Within LDA (VWN), LaAuO2 in R-3m (at 10 GPa) is found to have a calculated bandgap energy of 2.3 eV. K2Se3 (potassium triselenide) in Cmc21 (-3% biaxial strain in the (010) plane) was studied in PBE+D3(BJ) (remark: without LO-TO splitting), where its highest optical phonon frequency at Γ equals 234 1/cm. SiC in Fmmm was studied in DFT (PBEsol), where its mean density of states in a window of roughly ±0.2 eV centred on E_F equals 0.338 states/eV per atom. VTaNbC3 in P3m1 was studied in DFT-LDA, where its formation enthalpy equals -0.6 eV per atom. SrZrPd2Bi2 in R3m was studied in DFT (PBEsol), where its volumetric mass density equals 9.018 g/cm³, its mean nearest-neighbour distance equals 2.761 Å, its lattice parameter a equals 4.647 Å, its cell parameter along the c axis equals 23.91 Å and its average Bi-site bond length (first coordination sphere) equals 2.813 Å. Within r2SCAN meta-GGA, InAlSb2 in P3m1 (-0.75% uniaxial strain along [11-20]) is found to have a lattice parameter a of 4.487 Å, a cell parameter along the c axis of 7.410 Å, a volumetric mass density of 4.978 g/cm³, a mean nearest-neighbour distance of 2.716 Å, a minimum first-shell distance around Sb of 2.680 Å and a maximum distance from Sb to its first-shell neighbors of 2.838 Å. PbAl2SnO6 in I-42m was studied in DFT-LDA, where its calculated bandgap energy equals 0.4 eV. IrCo3Si4 in R3 (-2% biaxial strain in the (0001) plane) was studied in GFN1-xTB (tight binding) (remark: without LO-TO splitting), where its highest optical phonon frequency at Γ equals 415 1/cm. Cs2SeBr6 (cesium hexabromoselenate) in Fm-3m was studied in GW (G₀W₀@PBE), where its calculated bandgap energy equals 3.1 eV. LiCl (lithium chloride) in P63mc was studied in MACE-MPA-0+D3(BJ) (machine-learned potential), where its shear modulus (VRH average) equals 7.43 GPa, its Hill-averaged Young's modulus equals 20.32 GPa, its elastic stiffness c11 equals 37.47 GPa, its elastic stiffness c12 equals 24.17 GPa, its elastic stiffness c13 equals 19.13 GPa and its elastic stiffness c33 equals 33.10 GPa. In experiments on LiCl (NaCl structure, Fm-3m), the Young's modulus is 47.97 GPa (polycrystal, 298 K, Voigt-Reuss-Hill average of single-crystal constants, from single-crystal elastic constants). In experiments on LiCl (rock salt, Fm-3m), the shear modulus is 20.04 GPa (300 K, Hill average of single-crystal constants, ultrasonic pulse). molybdomenite (lead selenite) (+1% uniaxial strain along [100], other dimensions held) was studied in rev-vdW-DF2, where its conduction-band effective mass equals 0.49 m_e. Ti3SiO8 in C2/m (+1.6% biaxial strain in the (001) plane, other dimensions held) was studied in DFT (PBE) (remark: doubtful), where its strain energy equals 7.817 meV atom⁻¹.